MgInSc2Ni (space group Cmcm) | r2SCAN meta-GGA | mean distance from In to its 12 nearest neighbours 3.164 Å